First-principles data

amorphous InGaZnO4 of low density (5.24 g/cm³), O atom (bonded to 1 In, 1 Ga and 1 Zn; 2.42 Å from the defect) at an O vacancy (charge +2; the missing O was bonded to 1 In, 1 Ga and 1 Zn; nearest metals In at 2.3 Å, Zn at 2.4 Å, Ga at 2.8 Å, In at 3.1 Å and Ga at 3.4 Å)
functional: LAK on r²SCAN geometries
remark: such values missed their lab check; a learned potential made the glass
¹⁷O quadrupolar coupling constant C_Q: 4.68 MHz

amorphous Ga-Zn oxide (Ga:Zn = 1:1), O atom (bonded to 1 Ga and 3 Zn; 3.45 Å from the defect) at interstitial H (charge -1; as H on metal; nearest metals Zn at 1.7 Å, Zn at 1.9 Å, Ga at 2.4 Å, Ga at 3.2 Å and Zn at 3.3 Å)
functional: HSE06 on r²SCAN geometries
remark: such values missed their lab check; a learned potential made the glass; usually not the lowest form at this charge
¹⁷O quadrupolar coupling constant C_Q: -3.01 MHz

amorphous In-Ga-Zn oxide (In:Ga:Zn = 4:1:1), O atom (bonded to 3 In and 1 Zn; to 2 In and 1 Zn without the defect; 3.87 Å from the defect) at an O vacancy holding two H (charge +2; as one H on metal and a hydroxyl; the missing O was bonded to 3 In and 1 Zn; nearest metals Zn at 1.9 Å, In at 2.1 Å, In at 2.2 Å, In at 2.4 Å and In at 3.6 Å)
functional: HSE06 on r²SCAN geometries
remark: such values missed their lab check; a learned potential made the glass
¹⁷O quadrupolar coupling constant C_Q: -1.75 MHz

amorphous In-Ga-O with In:Ga = 1:5, O atom (bonded to 1 In and 3 Ga at 1.86 to 2.28 Å), pristine, quenched model 2
functional: r²SCAN with semicore states
remark: such values missed their lab check; a learned potential made the glass
¹⁷O quadrupolar coupling constant C_Q: -3.14 MHz

amorphous In-Ga-Zn-O (In:Ga:Zn = 10:1:1), O atom (bonded to 3 In and 1 Zn at 2.10 to 2.25 Å), pristine, quenched model 3
functional: LAK on r²SCAN geometries
remark: such values missed their lab check; a learned potential made the glass
¹⁷O quadrupolar coupling constant C_Q: 2.54 MHz

amorphous In-Ga-Zn-O (In:Ga:Zn = 2:3:1), O atom (bonded to 1 In and 2 Ga; 2.64 Å from the defect) at an O vacancy holding one H (charge -1; as H on metal; the missing O was bonded to 2 In and 1 Ga; nearest metals Ga at 1.8 Å, In at 2.2 Å, In at 2.2 Å, Ga at 3.4 Å and In at 3.5 Å)
functional: r²SCAN
remark: such values missed their lab check; a learned potential made the glass; it may ionize in a larger cell; metals trap two of the electrons, and in HSE06 such forms are almost never as stable as charge +1; includes a lasting rearrangement of the glass
¹⁷O quadrupolar coupling constant C_Q: 5.27 MHz
EFG asymmetry parameter η: 0.22

amorphous In-Ga-Zn oxide (In:Ga:Zn = 5:1:6), O atom (bonded to 3 In and 1 Zn at 2.02 to 2.23 Å), defect-free, quenched sample 1
functional: r²SCAN with semicore states
remark: such values missed their lab check; a learned potential made the glass
¹⁷O quadrupolar coupling constant C_Q: 2.12 MHz

amorphous In-Ga-Zn-O (In:Ga:Zn = 3:1:2), O atom (bonded to 2 In and 1 Ga at 1.81 to 2.23 Å), pristine, quenched model 6
functional: HSE06 on r²SCAN geometries
remark: such values missed their lab check; a learned potential made the glass
¹⁷O quadrupolar coupling constant C_Q: 5.44 MHz

amorphous In-Ga-Zn-O (In:Ga:Zn = 1:3:6), O atom (bonded to 1 In and 2 Zn; 2.82 Å from the defect) at interstitial H (charge -1; as H on metal; nearest metals Zn at 1.6 Å, Zn at 1.7 Å, Ga at 2.3 Å, Zn at 2.8 Å and In at 3.1 Å)
functional: LAK on r²SCAN geometries
remark: such values missed their lab check; a learned potential made the glass; usually not the lowest form at this charge
¹⁷O quadrupolar coupling constant C_Q: 3.78 MHz

amorphous In-Zn oxide (In:Zn = 1:3), O atom (bonded to 1 In and 3 Zn; 3.35 Å from the defect) at interstitial H (charge -1; as a hydroxyl; nearest metals Zn at 2.3 Å, Zn at 2.3 Å, Zn at 2.4 Å, Zn at 2.5 Å and Zn at 2.7 Å)
functional: HSE06 on r²SCAN geometries
remark: such values missed their lab check; a learned potential made the glass; it may ionize in a larger cell; metals trap two of the electrons, and in HSE06 such forms are almost never as stable as charge +1; includes a lasting rearrangement of the glass
¹⁷O quadrupolar coupling constant C_Q: 2.11 MHz

amorphous In-Ga-Zn-O (In:Ga:Zn = 3:2:1), O atom (bonded to 2 In and 2 Zn; 3.37 Å from the defect) at an O vacancy holding one H (charge +1; as H on metal; the missing O was bonded to 2 In, 1 Ga and 1 Zn; nearest metals Ga at 1.9 Å, Zn at 2.5 Å, In at 2.7 Å, In at 3.1 Å and In at 3.6 Å)
functional: LAK on r²SCAN geometries
remark: such values missed their lab check; a learned potential made the glass
¹⁷O quadrupolar coupling constant C_Q: 1.85 MHz

amorphous In-Ga-Zn-O (In:Ga:Zn = 4:2:3), O atom (bonded to 2 In, 1 Ga and 1 Zn; 3.96 Å from the defect) at an O vacancy holding one H (charge +1; as H on metal; the missing O was bonded to 2 In and 1 Zn; nearest metals In at 2.0 Å, Zn at 2.1 Å, In at 2.1 Å, Ga at 3.5 Å and In at 3.5 Å)
functional: r²SCAN
remark: such values missed their lab check; a learned potential made the glass
¹⁷O quadrupolar coupling constant C_Q: -1.98 MHz
EFG asymmetry parameter η: 0.86